DFT results

GGA-PBE predicts that monoclinic Fe2Co5 (100) [C2/m] (11.8 Å thick film) has a magnetic moment of 1.97 μB per atom.
Stillinger-Weber (force field) predicts that rhombohedral Cd6Hg2SeSTe6 [R3m] has an elastic Debye temperature of 189.4 K.
GGA-PBEsol predicts that rhombohedral Ti2CN (11-20) [R-3m] (6.0 Å thick film) has a work function of 3.76 eV.
DFT-LDA predicts that the (100) surface of TaV [Cmmm] (9.6 Å film) has a calculated band gap of 0.00 eV.
GGA-PBE gives neutral H in an interstitial position in monoclinic zirconia (24-atom host supercell) a largest shift of a host atom of 0.303 Å.
MACE-MPA-0+D3(BJ) (machine-learned potential) predicts that the (0001) surface of alpha-quartz GeO2 [P3221] (5.7 Å film) has a surface energy of 1.73 J/m².
GGA-PBE predicts that an Ag substitutional on Cu in fluorite-type Al2Cu (site fraction 1/8) has a density of states within about 0.4 eV of the Fermi level of 0.274 states/eV per atom.
In the lab, Si3N4 (amorphous) shows an electron affinity of 2.1 eV. PBE+D3(BJ) predicts that beta-silicon nitride (0001) (5.8 Å thick film) has an electron affinity of 3.83 eV.
GGA-PBE gives L10 AgAu [P4/mmm] a volume of 17.8 Å³ per atom.
r²SCAN predicts that Y2Zr2O7 [Fd-3m] has a lattice constant a of 10.49 Å.
r²SCAN predicts that a sheet of TiAsI [P3m1] (1 layer) (remark: doubtful) has an ionization energy of 5.95 eV.
GGA-PBE predicts that a neutral Cl vacancy in trigonal Cs2CoNiCl6 [P-3m1] (30-atom cell, μi = μi(pure element)) has a formation energy of 1.76 eV.